First-principles data

| compound | symmetry | system | functional | remark | result |
|---|---|---|---|---|---|
| AuAg2 | I41/amd | neutral Vac_Ag defect (next to 8 Ag and 4 Au), calculated in a cell of 24 atoms | DFT-r2SCAN | - | density of states within about 0.4 eV of the Fermi energy 0.288 states/eV per atom |
| Ni5Al | Cmmm | Sn_Al defect, 1/6 substitution | HISS | - | density of states within about 0.4 eV of the Fermi energy 0.228 states/eV per atom; spin polarization around the Fermi energy -7.39 %; total magnetization of the cell 17.88 Bohr magnetons; maximum spin magnetic moment on a single atom 0.819 Bohr magnetons |
| WCoPt | Imm2 | - | vdW-DF2 | - | density of states within about 0.4 eV of the Fermi energy 0.877 states/eV per atom |
| Ta2W9Mo | I4/mmm | neutral Vac_Ta defect, calculated in a cell of 24 atoms | r2SCAN+SOC | - | density of states within about 0.4 eV of the Fermi energy 0.482 states/eV per atom |
| Sr3MnFeO7 | I4mm | N_O defect (next to 1 Fe and 1 Mn), 1/28 substitution | DFT-r2SCAN | - | density of states within about 0.4 eV of the Fermi energy 0.113 states/eV per atom; spin polarization around the Fermi energy 48.71 %; maximum spin magnetic moment on a single atom 3.138 Bohr magnetons |
| NbWS3Te | Pm | - | rev-vdW-DF2 | - | density of states within about 0.4 eV of the Fermi energy 0.491 states/eV per atom |
| RhPdCu6 | P4/mmm | neutral Rh_Pd defect, calculated in a cell of 32 atoms | DFT-r2SCAN | - | density of states within about 0.4 eV of the Fermi energy 0.689 states/eV per atom |
| Lu4Rh7Ge6 | Im-3m | - | DFT-PBEsol | - | density of states within about 0.4 eV of the Fermi energy 0.410 states/eV per atom |
| Ti2TaSi6 | C222 | - | DFT-HSE06 | - | density of states within about 0.4 eV of the Fermi energy 0.236 states/eV per atom |
| TiPt4Se8Te2 | P3m1 | - | DFT-PBEsol | - | density of states within about 0.4 eV of the Fermi energy 0.354 states/eV per atom; maximum spin magnetic moment on a single atom 0.000 Bohr magnetons |
| HfIn2 | P4/mmm | Sn substituting for In, 1 in 16 | DFT-PBEsol | - | density of states within about 0.4 eV of the Fermi energy 0.668 states/eV per atom |
| RuCo5 | P-3m1 | - | DFT-r2SCAN | - | density of states within about 0.4 eV of the Fermi energy 0.858 states/eV per atom; spin polarization around the Fermi energy -51.63 %; maximum spin magnetic moment on a single atom 1.918 Bohr magnetons |
| NbW2Mo8 | C2/m | - | SOGGA | - | density of states within about 0.4 eV of the Fermi energy 0.562 states/eV per atom |
| Mg2Hf2ZnCd3 | Fmmm | - | BLYP | - | density of states within about 0.4 eV of the Fermi energy 0.458 states/eV per atom |
| InGa4AlN3As3 | P3 | - | DFT-r2SCAN | - | density of states within about 0.4 eV of the Fermi energy 0.116 states/eV per atom; mixing energy relative to Ga5AlN3As3 and In5AlN3As3 in the P31m structure -81.11 meV atom⁻¹ |
| Ca2Pt4AgGa3 | P-4m2 | neutral Vac_Ga defect (8-fold site), calculated in a cell of 30 atoms | MS-B86bl | - | density of states within about 0.4 eV of the Fermi energy 0.327 states/eV per atom |
| eta-carbide Nb3Cr3C | - | Sc_Nb defect, 1/12 substitution | DFT-HSE06 | - | density of states within about 0.4 eV of the Fermi energy 0.434 states/eV per atom |
| TaSn2S3Se3 | P3m1 | - | rVV10 | - | density of states within about 0.4 eV of the Fermi energy 0.281 states/eV per atom |
| BaYZn2Ge2 | P63/mmc | neutral H_i defect, calculated in a cell of 36 atoms | DFT-PBEsol | - | density of states within about 0.4 eV of the Fermi energy 0.464 states/eV per atom |
| TiCoSi | P4/nmm | neutral Vac_Ti defect, calculated in a cell of 24 atoms | DFT-HSE06 | doubtful: the average over energy may be far from the value at the Fermi level itself, and can even change the other way | density of states within about 0.4 eV of the Fermi energy 0.412 states/eV per atom |
| Ir3Rh | P4/mmm | neutral Vac_Ir defect (next to 12 Ir), calculated in a cell of 32 atoms | DFT-HSE06 | - | density of states within about 0.4 eV of the Fermi energy 0.791 states/eV per atom |
| BaRu2O6 | P-31m | Cl_O defect, with 5.56% chlorine | mTASK | doubtful: the average over energy may be far from the value at the Fermi level itself, and can even change the other way | density of states within about 0.4 eV of the Fermi energy 0.530 states/eV per atom |
| Ca2Zn3Ga4Sn | C222 | - | DFT-r2SCAN | - | density of states within about 0.4 eV of the Fermi energy 0.224 states/eV per atom |
| InB4Sb5 | Cm | neutral B vacancy (site 1 of 2), 30-atom cell | DFT-PBEsol | - | density of states within about 0.4 eV of the Fermi energy 0.170 states/eV per atom |
| V4Rh4Co | I4/mmm | Cu substituting for Rh, 1 in 12 | DFT-PBEsol | - | density of states within about 0.4 eV of the Fermi energy 1.105 states/eV per atom |
| Sr2Ca2Au | C2/m | neutral Ca vacancy (site 2 of 2), 30-atom cell | r2SCAN+SOC | doubtful: a label or description may not fit the structure that was computed | density of states within about 0.4 eV of the Fermi energy 0.941 states/eV per atom |
| GeSiC | I-4m2 | - | SCAN+rVV10 | - | density of states within about 0.4 eV of the Fermi energy 0.113 states/eV per atom |
| PtSeTe | P3m1 | neutral Pt interstitial, 45-atom cell | mBEEF | - | density of states within about 0.4 eV of the Fermi energy 0.370 states/eV per atom |
| anti-CdI2-type Ti2O | - | - | DFT-HSE06 | - | density of states within about 0.4 eV of the Fermi energy 0.262 states/eV per atom |
| Pt2BiSe3 | R-3m | In_Bi defect, 1/4 substitution | OFR2 | - | density of states within about 0.4 eV of the Fermi energy 0.391 states/eV per atom |
| AgCu2SbSe4 | I-42m | neutral Sb-on-Se antisite, 32-atom cell | r2SCAN+SOC | - | density of states within about 0.4 eV of the Fermi energy 0.323 states/eV per atom |
| IrPt2Al4 | C2/m | - | DFT-PBEsol | - | density of states within about 0.4 eV of the Fermi energy 0.143 states/eV per atom |